| Formula | Space group | Case | Theory | Remark | Result |
|---|---|---|---|---|---|
| AlScGe3O9 | P-1, No. 2 | neutral oxygen vacancy | DFT-r2SCAN | - | net moment change per monovacancy (ΔM_vac) 0.00 Bohr magnetons |
| Ba3SrGe2 | P21/m | - | DFT-r2SCAN | - | magnetic moment per atom 0.0 μ_B/atom |
| CdLaSb2 | P4/nmm, No. 129 | - | r2SCAN+rVV10 | - | enthalpy of formation -0.8 eV/atom |
| Au4Ti5 | C2/m, No. 12 | - | DFT-r2SCAN | - | mass density 11.15 g/cc; decomposition energy (negative if stable) 52 meV atom⁻¹; energy of cohesion 4.53 eV/atom; N(EF) 0.67 per eV per atom |
| AlSr3O4F | I4/mcm, No. 140 | - | r2SCAN+U ΔSCF, scaled to measurement | - | estimated position of the lowest-energy 4f–5d absorption of trivalent cerium 3.33 eV |
| TaI3Br | C2/m, No. 12 | - | DFT-HSE06 | - | calculated minimum direct band gap 1.19 eV; calculated SOC-corrected band gap 1.04 eV; mass density 5.21 g/cc; decomposition energy (negative if stable) 49 meV atom⁻¹ |
| LiCuO2 | P21/c | - | r2SCAN+U+rVV10 | - | shear modulus 65 GPa; elastic modulus (E) 159 GPa |
| YPtPb | F-43m | (111) surface | RPBE | - | carbon adsorption energy calculated with the RPBE functional 3.35 eV; CH3 adsorption energy (RPBE) 0.48 eV; RPBE adsorption energy of C relative to that of CH3 2.87 eV |
| V5Sc2O8 | Immm, No. 71 | - | DFT-HSE06 | - | magnetic moment per atom 0.0 μ_B/atom |
| NiCaSi | Pnma, No. 62 | - | DFT-r2SCAN | - | mass density 4.15 g/cc; decomposition energy (negative if stable) 83 meV atom⁻¹; energy of cohesion 4.31 eV/atom; N(EF) 0.58 per eV per atom |
| Ta3TiSi2(133) slab | F222, No. 22 | - | DFT-r2SCAN | - | surface energy 2.6 J/m^2 |
| LiAlS2 | R-3m | - | r2SCAN+rVV10 | - | average volume per atom 16 Å^3/atom |
| Ti3O3N(100) slab | Pm-3m, No. 221 | - | r2SCAN+rVV10 | - | surface energy 1.5 J/m^2 |
| Zn26CrO27 | Fm-3m | - | r2SCANh | - | mass density 6.91 g/cc; decomposition energy (negative if stable) 124 meV atom⁻¹ |
| Mo3WCu8Te16 | P-4m2, No. 115 | - | DFT-HSE06 | - | calculated electronic band gap 0.9 eV |
| K2PbSnCl6 | P21/c | S on Cl's site | the study of a defect (r2SCAN+rVV10, against HSE06's band edges, with one trapped carrier's self-interaction removed) | - | ΔEf of the defect at midgap under optimal growth conditions for its formation 0.02 eV |
| Ti2MnRu3Si2 | P-4m2 | - | DFT-r2SCAN | - | mass density 8.18 g/cc; decomposition energy (negative if stable) 60 meV atom⁻¹; energy of cohesion 5.89 eV/atom; N(EF) 0.40 per eV per atom |
| silver tetrathioarsenate (Ag3AsS4) | Pmn21, No. 31 | phosphorus at the sulfur position | the study of a defect (r2SCAN, against HSE06's band edges) | - | ΔEf of the defect at midgap under optimal growth conditions for its formation 2.14 eV |
| Hf4CN | R-3m | - | DFT-r2SCAN | - | magnetic moment per atom 0.0 μ_B/atom |
| FeGd2SbO7(010) slab | Imma, No. 74 | - | r2SCAN+U | - | VBM depth below vacuum 5.5 eV |
| Cu2RbBr3 | Pnma, No. 62 | - | r2SCAN+rVV10 | - | mass density 4.65 g/cc; decomposition energy (negative if stable) 4 meV atom⁻¹; energy of cohesion 3.15 eV/atom |
| spinel zinc indate | Fd-3m, No. 227 | - | DFT-r2SCAN | - | shear modulus 64 GPa; elastic modulus (E) 170 GPa |
| MnTh3Si5 | Imma, No. 74 | - | DFT-r2SCAN | - | enthalpy of formation -0.7 eV/atom |
| PdNbTa10 | P4/mmm, No. 123 | - | phonons alone in r2SCAN, at 300 K | - | electronic mean free path ℓ at T = 300 K calculated with r²SCAN 3.8 nm |
| In2AuCsS4 | P-3m1, No. 164 | - | r2SCAN+rVV10 | - | average volume per atom 25 Å^3/atom |
| MgTiTa2N4 | P-3m1 | - | DFT-r2SCAN | the magnetic order is undecided | magnetic moment per atom 0.0 μ_B/atom |
| Sn3Ta6C4 | P-6m2, No. 187 | - | DFT-r2SCAN | - | average volume per atom 16 Å^3/atom |
| Mo2Co2Cs4N7 | P-1, No. 2 | - | DFT-HSE06 | - | calculated minimum direct band gap 1.52 eV |
| Ca4LaCu4O8Cl2 | I4/mmm | - | r2SCAN+rVV10 | - | bulk modulus 104 GPa |
| Co2Nd2BaSi2 | I4/mmm, No. 139 | - | r2SCAN+rVV10, with faces that a learned potential relaxed and DFT didn't | - | nanoparticle formation energy ΔEf at a size of 5 nm, using slab models relaxed only with a machine-learned interatomic potential -0.333 eV/atom |
| BiK3O3 | I-43m, No. 217 | - | DFT-r2SCAN | - | magnetic moment per atom 0.0 μ_B/atom |
| RuLaGe | P4/nmm, No. 129 | - | DFT-r2SCAN | - | shear modulus 37 GPa; elastic modulus (E) 94 GPa |